Simulation summary

With hybrid DFT (HSE06), we obtain for BeSiF6 (R-3) a calculated electronic band gap of 11.11 eV.
With DD-r2SCANH with spin-orbit coupling, we obtain for Au7InGa3Rh3O14 (R3, #146) a calculated electronic band gap of 1.59 eV.
With hybrid DFT (HSE06), we obtain for orthorhombic Cu8GeS6 a calculated electronic band gap of 1.80 eV.
With DFT (r2SCAN), we obtain for MoAlSi (P3212, #153) a calculated electronic band gap of 0.00 eV.
Calculations on tetragonal BaTiO3 (P4mm) with DFT (r2SCAN) yield a calculated electronic band gap of 2.22 eV. Experimentally, it has a band gap of 3.3 eV (tetragonal).
Calculations on Be2BO2(BO3) (Ima2, #46) with DD-r2SCANH yield a calculated electronic band gap of 9.75 eV.
With hybrid DFT (HSE06), we obtain for Cs4Hg3ZnIn4Te12 (C2/c, #15) a calculated electronic band gap of 1.82 eV.
With hybrid DFT (HSE06), we obtain for pyrochlore Ca2Ru2O7 a calculated electronic band gap of 0.84 eV.
With hybrid DFT (HSE06), we obtain for Al3BC (Pnma, #62) a calculated electronic band gap of 1.01 eV.
With hybrid DFT (HSE06), we obtain for CsDySb2Te5 (Pnma, #62) (remark: 4f levels left out) a calculated electronic band gap of 1.33 eV.
With DFT (r2SCAN), we obtain for Sc2In2Te3Se (R3m, #160) a calculated electronic band gap of 0.00 eV.
With an optimally tuned hybrid with spin-orbit coupling, we obtain for Ag2HgSiTeS3 (Cm, #8) a calculated electronic band gap of 1.38 eV.